DFT results

Crystal	Space group	Case	Theory	Remark	Result	experimental value
Ca3MgO	Pm-3m	-	WC	-	average DOS within approximately ±0.2 eV of the Fermi level 0.604 states/eV per atom	-
CuNi7	Fm-3m, No. 225	-	DFT (PBEsol)	doubtful	average DOS within approximately ±0.2 eV of the Fermi level 1.390 states/eV per atom	-
iridium	-	(111) in-plane biaxial strain of +1.6%	hybrid DFT (HSE06)	-	average DOS within approximately ±0.2 eV of the Fermi level 0.743 states/eV per atom; mean Fermi velocity ⟨vF⟩ 9.269 10⁵ m/s	-
TiAu2Al	Fm-3m	-	DFT (PBEsol)	doubtful: the average over energy may be far from the value at the Fermi level itself, and can even change the other way	average DOS within approximately ±0.2 eV of the Fermi level 0.583 states/eV per atom	-
Fe4Co5	I4/mmm	-	DFT (r2SCAN)	doubtful: it relaxed to a cell whose proportions differ from the given one's by over 8%	average DOS within approximately ±0.2 eV of the Fermi level 0.729 states/eV per atom; near-EF spin polarization -65.86 %; C11 339.9 GPa; C12 127.3 GPa; C13 147.0 GPa; C33 219.9 GPa	-
Ge2SrZn2	P-3m1, No. 164	-	hybrid DFT (HSE06)	-	average DOS within approximately ±0.2 eV of the Fermi level 0.352 states/eV per atom	-
manganese aluminum	Pm-3m, No. 221	(110) in-plane biaxial strain of +1.6%	hybrid DFT (HSE06)	-	average DOS within approximately ±0.2 eV of the Fermi level 0.317 states/eV per atom; near-EF spin polarization -57.17 %; largest local spin magnetic moment μ_spin 3.933 Bohr magnetons; energy difference ΔE with respect to the unstrained lattice 5.900 meV/atom; mean biaxial stress (tension positive) 3.838 GPa	unstrained MnAl (τ, P4/mmm): ordered moment 1.94 μB (for Mn)
Ni5V	F-43m, No. 216	with the lattice vectors of ZrNi5	DFT (LDA)	-	average DOS within approximately ±0.2 eV of the Fermi level 0.938 states/eV per atom	-
AlBGa2Sb4	P3m1, No. 156	-	hybrid DFT (HSE06)	-	average DOS within approximately ±0.2 eV of the Fermi level 0.021 states/eV per atom	-
RuPtNiAl3	P4mm	-	DFT (LDA)	-	average DOS within approximately ±0.2 eV of the Fermi level 0.292 states/eV per atom	-
RuVW4	P4/mmm, No. 123	-	SCAN	-	average DOS within approximately ±0.2 eV of the Fermi level 0.833 states/eV per atom	-
zinc-blende Sn0.5Ge0.5	-	(110) in-plane biaxial strain of -1.5%	mBEEF	-	average DOS within approximately ±0.2 eV of the Fermi level 0.013 states/eV per atom; energy difference ΔE with respect to the unstrained lattice 5.915 meV/atom; mean biaxial stress (tension positive) -2.105 GPa	-